Calculated properties

Task: estimate the RPBE//r²SCAN+rVV10 result for the etch step (*Si)(*SiH)2Si• + XeF2(g) → (*Si)(*SiH)2SiF + XeF(g) (the dangling bond taking F from XeF2) on (110)-oriented silicon in which every top surface atom carries one H atom (A_cell = 1.25 nm²) (remark: r2SCAN+rVV10 missed its lab check on barriers; a barrierless path may exist; other bonds change too; semilocal DFT tends to lower or remove radicals' barriers).
Answer: reverse barrier (from the adsorbed products) 5.65 eV and overall barrier (largest rise from any state to a later one, desorption included) 2.47 eV

Q: What does RPBE give for Si dangling bond with two N and one O back bonds near the Si(001)/Si2N2O interface (3.4 Å into the amorphous Si2N2O from interface 2, total charge 0, reaction: Si• + HF → Si-F + H) (remark: one path at one site in one model; the released atom ends up bonded, not free; an end point may not be fully relaxed; more than one step, with one saddle converged; not checked against measurements)?
A: The reverse barrier is 1.74 eV.

Task: estimate the rev-vdW-DF2//r²SCAN+rVV10 result for the etch step *Ga + *OH + HF(g) + HF(g) → *Ga-F + HF(g) + H2O(g) (HF turning OH into H2O, with a second HF as the proton's relay) on GaN(0001) (0.75 ML OH + 0.25 ML H2O, occupying all Ga top sites) (1.05 nm² slab cell) (remark: not checked against measurements; a higher saddle may lie on the way; the polar slab has an unscreened field; the saddle covers only a later part of the step; the saddle covers only part of the step; the saddle may be that of another motion; the surface is metastable, as it has a lower form).
Answer: reverse barrier (from an intermediate) 0.45 eV

Task: estimate the r²SCAN+rVV10 result for an As dangling bond (backed by one Al, one Ga and one In) near the interface of Al2O3 on As-terminated In0.5Ga0.5As(001) (1.0 Å into the In0.5Ga0.5As from interface 2, the lower As-terminated (001) face of In0.5Ga0.5As against Al2O3, total charge 0, reaction: As-H + HCl → As-Cl + H2) (remark: one path at one site in one model; an end point may not be fully relaxed; more than one step, with one saddle converged; the path dips below its end; not checked against measurements).
Answer: reverse barrier 0.78 eV

Task: estimate the RPBE result for the •Ga≡N3 defect near the interface of SiO2 on polar-face Al0.25Ga0.75N (0.6 Å into the Al0.25Ga0.75N from interface 1, the metal face, (0001), of Al0.25Ga0.75N against SiO2, total charge 0, reaction: among the atoms of Ga• + H2O, a step that breaks Ga-O and O-H and forms Al-O, Ga-H, Ga-O and Ga-O) (remark: one path at one site in one model; a more direct path may be much lower; may include a change elsewhere in the stack; the products have a lower arrangement; not checked against measurements).
Answer: reverse barrier 0.04 eV

Q: What does r²SCAN+rVV10 give for the reaction SiH2CH3* + H* → SiH2* + CH4(g) (elimination from an adsorbed fragment; the group's CH3 leaves with the other site's H) at neighbouring atoms of two dimers in one row (Ge-SiH2CH3 and Ge-H) on otherwise H-covered Ge(001)-2×1 (2.56 nm² cell) (remark: not checked against measurements; a lower path may exist; a spin crossing wasn't calculated; a state with two lone dangling bonds may have a lower, spin-polarized form; other bonds change too; the path's product lies well above the lowest)?
A: The reverse barrier (from the adsorbed products) is 1.09 eV.

Q: What does rev-vdW-DF2//r²SCAN+rVV10 give for the reaction O-Sn(tBu)(NMe2)2* + H2O → O-Sn(tBu)(NMe2)(OH)* + HNMe2 (co-reactant's ligand exchange; following O-H* + Sn(tBu)(NMe2)3 → O-Sn(tBu)(NMe2)2* + HNMe2; the grafted Sn is bonded to one O of the surface) on hydroxylated rutile SnO2(110), with 4.7 terminal OH and 4.7 bridging OH per nm² (1.29 nm² cell) (remark: r2SCAN+rVV10 missed its lab check on barriers; a lower path may exist; other bonds change too; sensitive to the slab's thickness)?
A: The reverse barrier (from the adsorbed products) is 0.56 eV and the overall barrier (largest rise from any state to a later one, desorption included) is 0.46 eV.

Task: estimate the RPBE//r²SCAN+rVV10 result for the etch step (*O)2SiF2 + HF(g) → (*O)SiF3 + *OH (HF breaking the Si-O back bond, with a neighbouring group of the surface as the proton's relay) on amorphous SiO2 with 4.1 OH per nm² (at a site where one Si atom starts bonded to F at 1.58, F at 1.58, O at 1.59, O at 1.61 Å, 1.45 nm² cell) (remark: r2SCAN+rVV10 missed its lab check on barriers; one patch of a glass that a learned potential made; one site of one small amorphous model; the surface is metastable, as it has a lower form).
Answer: reverse barrier 2.13 eV

Task: estimate the HISS result for Ge dangling bond back-bonded to two Ge and one O near the Al2O3/Ge(001) interface (0.9 Å into the Ge from interface 1, the upper (001) face of Ge against Al2O3, total charge -1, reaction: Ge-H + H in a bond of the channel → bare Ge + H2) (remark: one path at one site in one model; not checked against measurements).
Answer: reverse barrier 1.67 eV

Task: estimate the r²SCAN result for an O-vacancy defect close to the HfO2-on-GaAs(001) interface (GaAs termination: Ga) (0.1 Å into the GaAs from interface 1, the upper cation-terminated (001) face of GaAs against HfO2, total charge 0, reaction: the O vacancy + H2 → 2 H on its cations) (remark: one path at one site in one model; the products have a lower arrangement; not checked against measurements).
Answer: reverse barrier 1.12 eV and reaction energy (final less initial state) 0.33 eV

Q: What does RPBE//r²SCAN+rVV10 give for the etch step (*N)2(*NH)Si(NH2) + HCl(g) → (*N)2(*NH)SiCl + NH3(g) (HCl replacing NH2) on amorphous Si3N4 with 4.3 NH2 and 4.3 NH per nm² (at the Si that starts bonded to N at 1.71, N at 1.71, N at 1.81 and N at 1.85 Å, whose 1.71 Å bond breaks, 1.16 nm² cell) (remark: r2SCAN+rVV10 missed its lab check on barriers; a higher saddle may lie on the way; its edge-sharing tetrahedra may be unusually reactive; one patch of a glass that a learned potential made; one site of one small amorphous model; the saddle covers only a later part of the step; the saddle covers only part of the step; the surface is metastable, as it has a lower form)?
A: The reverse barrier (from the adsorbed products) is 1.40 eV.

Q: What does HSE06-D3(BJ)//r²SCAN+rVV10 with a ωB97M-V cluster correction give for the etch step (*C)3CF + F(g) → (*C)2CF2 + *C• (F• breaking the C-C back bond) on diamond(111), with one F on each top C atom (0.88 nm² cell) (remark: r2SCAN+rVV10 missed its lab check on barriers; its electronic state is in doubt; semilocal DFT tends to lower or remove radicals' barriers)?
A: The reverse barrier is 1.29 eV.

Task: estimate the RPBE//r²SCAN+rVV10 result for the etch step *GeBr2 + HBr(g) → *GeBr2-Br + H (on 1 O) (HBr splitting its H-Br bond; once the site has reacted with 2 HBr) on bare GeO2 rutile (110) (A_cell = 1.07 nm²) (remark: not checked against measurements; other bonds change too; sensitive to the slab's thickness; the product isn't quite the equation's).
Answer: reverse barrier 0.21 eV

Q: What does r²SCAN+rVV10 give for the ligand transfer O* + BBr3 → O-BBr2* + Br*, which hands Br to a top Hf atom (originally bonded to 6 O) on unmodified (-111) face of monoclinic-phase HfO2 (1.31 nm² slab cell) (remark: not checked against measurements; a higher saddle may lie on the way; the saddle covers only part of the step)?
A: The reverse barrier is 0.26 eV.

Q: What does r²SCAN give for an N dangling bond (backed by two Si) near the interface of nitrided SiO2 on Si(110) (0.3 Å into the amorphous SiO2 from interface 2, total charge 0, reaction: N-H → bare N + H on a nearby anion) (remark: one path at one site in one model; the end is hardly a minimum; not checked against measurements)?
A: The reverse barrier is 0.03 eV and the reaction energy (final less initial state) is 2.26 eV.

Q: What does HISS give for the silicon dangling-bond defect with one germanium, one oxygen and one silicon neighbor close to the interface of SiO2 on Si0.5Ge0.5(001) strained to the silicon lattice constant (0.7 Å into the Si0.5Ge0.5 from interface 2, total charge 0, reaction: Si-H + H′2 → Si-H′ + HH′) (remark: one path at one site in one model; the products have a lower arrangement; the same calculation in HSE06 missed its lab check)?
A: The reverse barrier is 1.60 eV.

Q: What does rev-vdW-DF2//r²SCAN+rVV10 give for the reaction H2(g) → H* + H* (dissociative adsorption) at the two atoms of one dimer (bare As and bare As) on clean AlAs(001)-c(4×4)β surface (middle dimer in its block, cell area 1.28 nm²) (remark: r2SCAN+rVV10 missed its lab check on barriers; other bonds change too)?
A: The reverse barrier is 0.80 eV.

Q: What does HSE give for an As dangling bond (back-bonded to two Ga) near the Al2O3/As-terminated GaAs(001) interface (0.7 Å into the GaAs from interface 1, the upper As-terminated (001) face of GaAs against Al2O3, total charge 0, reaction: As-H → bare As + H on a nearby anion) (remark: one path at one site in one model; the atom ends bonded to another, not bare; not checked against measurements)?
A: The reverse barrier is 0.36 eV and the reaction energy (final less initial state) is 1.12 eV.

Q: What does r²SCAN+rVV10 give for the etch step *RuO3 + *Cl → RuO3Cl(g) (the Ru is an adatom, and takes Cl from the terrace) on Ru(10-10) with 1.1 Cl/nm² on the terrace (0.92 nm² slab cell) (remark: not checked against measurements; its electronic state is in doubt; r2SCAN+rVV10's magnetism here may be an artefact; the saddle may be that of another motion)?
A: The reverse barrier (from the adsorbed products) is 0.45 eV.

Task: estimate the HISS result for ordinary Zr–O bond in the vicinity of the interface of amorphous ZrO2 on amorphous Al2O3 (1.3 Å into the amorphous ZrO2 from interface 1, total charge 0, reaction: Zr-O + H2 → Zr-H + H-O) (remark: one path at one site in one model; an end point may not be fully relaxed; more than one step, with one saddle converged; the path dips below its end; not checked against measurements).
Answer: reverse barrier 0.96 eV

Task: estimate the RPBE result for a Si dangling bond (backed by two Si and one Ge) near the interface of SiO2 on Si0.75Ge0.25(110) strained to Si (0.8 Å into the Si0.75Ge0.25 from interface 2, total charge 0, reaction: Si• + H2O → Si-OH + H) (remark: one path at one site in one model; the bonds that change differ from those named; the released atom ends up bonded, not free; not checked against measurements).
Answer: reverse barrier 0.33 eV

Q: What does rev-vdW-DF2//r²SCAN+rVV10 give for the etch step *Al + *OH + HF(g) + H2O(g) → *Al-F + H2O(g) + H2O(g) (HF turning OH into H2O, with H2O as the proton's relay) on hydroxylated α-Al2O3(1-102), with 4.1 terminal OH and 4.1 bridging OH per nm² (1.22 nm² cell) (remark: not checked against measurements; a higher saddle may lie on the way; the barrier may be largely the molecule's release from another site; the saddle covers only a later part of the step; the saddle covers only part of the step)?
A: The reverse barrier (from the adsorbed products) is 2.20 eV.

Q: What does HSE give for a Si dangling bond backed by two C and one N near the nitrided SiO2/4H-SiC(11-20) interface (0.6 Å into the 4H-SiC from interface 1, total charge 0, reaction: Si• + H2O → Si-OH + H) (remark: one path at one site in one model; the bonds that change differ from those named; not checked against measurements)?
A: The reverse barrier is 0.90 eV.

Task: estimate the RPBE//r²SCAN+rVV10 result for the etch step (*N)(*O)2Si(NH2) + HCl(g) → (*N)(*O)SiCl(NH2) + *OH (HCl breaking the Si-O back bond) on a-Si2N2O (1.7 NH2 nm⁻², 3.4 OH nm⁻², 3.4 NH nm⁻²) (attack on the 1.63 Å bond of the Si with pre-reaction bonds to O (1.63, 1.64 Å) and N (1.71, 1.72 Å), in a cell of 1.18 nm²) (remark: r2SCAN+rVV10 missed its lab check on barriers; a higher saddle may lie on the way; its edge-sharing tetrahedra may be unusually reactive; one patch of a glass that a learned potential made; one site of one small amorphous model; the saddle covers only a later part of the step; the saddle covers only part of the step; the surface is metastable, as it has a lower form).
Answer: reverse barrier 0.31 eV

Task: estimate the rev-vdW-DF2//r²SCAN+rVV10 result for the etch step (*Ge)2(*GeH)SiF + HF(g) + H2O(g) → (*Ge)(*GeH)SiF2 + *GeH + H2O(g) (HF breaking the Si-Ge back bond, with H2O as the proton's relay) on Si0.5Ge0.5(100)(2×1) with two H per dimer (one on each atom) (at the silicon atom that originally has one 1.61 Å Si-F bond and 2.38, 2.39 and 2.45 Å Si-Ge bonds, losing the 2.39 Å bond, 1.22 nm² per cell) (remark: r2SCAN+rVV10 missed its lab check on barriers; a higher saddle may lie on the way; one random arrangement of the alloy; the saddle covers only a later part of the step; the saddle covers only part of the step).
Answer: reverse barrier (from the adsorbed products) 1.14 eV

Q: What does RPBE give for a near-interface N-Si2 dangling bond in the Si3N4/Si(001) system (3.0 Å into the amorphous Si3N4 from interface 1, total charge 0, reaction: N-H + H′2 → N-H′ + HH′) (remark: one path at one site in one model; the products have a lower arrangement; not checked against measurements)?
A: The reverse barrier is 1.57 eV and the reaction energy (final less initial state) is 0.44 eV.

Task: estimate the rev-vdW-DF2//r²SCAN+rVV10 result for the reaction As (adatom) + Si (top layer) → As (top layer) + Si (adatom) (an adatom's exchange into the top layer) on clean silicon (001) 2×1 surface under an equibiaxial in-plane strain of +1.5% (in-plane supercell area 2.44 nm²) (remark: not checked against measurements; a bare dimer is flat rather than buckled in some state; a structure isn't fully relaxed; its electronic state is in doubt; on this stretched face a flat dimer may be lower; the path was followed in a higher electronic state).
Answer: reverse barrier (largest rise from a minimum to a saddle) 1.55 eV

Q: What does RPBE//r²SCAN+rVV10 give for the reaction O-H* + AlMe3 → O-AlMe2* + CH4 (first ligand exchange) on hydroxylated hexagonal La2O3(0001) with a surface OH concentration of 10.0 × 10¹⁴ cm⁻² (in-plane supercell area 1.20 nm²) (remark: r2SCAN+rVV10 missed its lab check on barriers; other bonds change too)?
A: The reverse barrier (from the adsorbed products) is 2.00 eV.

Q: What does ωB97M-V//r²SCAN+rVV10 give for the etch step *Ta + *OH + HCl(g) → *Ta-Cl + H2O(g) (HCl turning OH into H2O) on amorphous Ta2O5 with 4.7 OH per nm² (1.27 nm² cell) (remark: not checked against measurements; a barrierless path may exist; a higher saddle may lie on the way; one patch of a glass that a learned potential made; the saddle covers only a later part of the step; the saddle covers only part of the step; the surface is metastable, as it has a lower form)?
A: The reverse barrier (from the adsorbed products) is 0.10 eV.

Task: estimate the RPBE//r²SCAN+rVV10 result for the reaction Mg(C5H5)2(g) + NH2* → NH(MgC5H5)* + C5H6(g) (exchange with a surface group; the two bonds swap partners) at a surface Ga atom on otherwise hydrogen-covered In0.25Ga0.75N(0001) surface (θ(H) = 3/4, H adsorbed on a neighbouring Ga atom, in-plane cell area 1.11 nm²) (remark: not checked against measurements; a barrierless path may exist; a higher saddle may lie on the way; one random arrangement of the alloy; the saddle covers only a later part of the step; the saddle covers only part of the step).
Answer: reverse barrier (from an intermediate) 0.88 eV

Task: estimate the RPBE//r²SCAN+rVV10 result for the reaction GaCl3(g) → GaCl2* + Cl* (dissociative adsorption; GaCl2 goes to the As atom and Cl to the Ga atom) at two bonded surface atoms (bare Ga and bare As) on clean (2×2)-reconstructed GaAs(111)A surface (in-plane supercell area 1.66 nm²) (remark: r2SCAN+rVV10 missed its lab check on barriers; other bonds change too).
Answer: reverse barrier 0.77 eV

Task: estimate the ωB97M-V//r²SCAN+rVV10 result for the etch step HBr(g) → Br (on 1 Ti) + H (on 1 O), with the surface's Ti-F formed (HBr splitting its H-Br bond, starting over Ti and O) on fluorinated anatase TiO2 (001) with terminal F at 4.7 atoms per nm² (1.28 nm² slab cell) (remark: not checked against measurements; a higher saddle may lie on the way; the saddle covers only a later part of the step; the saddle covers only part of the step).
Answer: reverse barrier 0.80 eV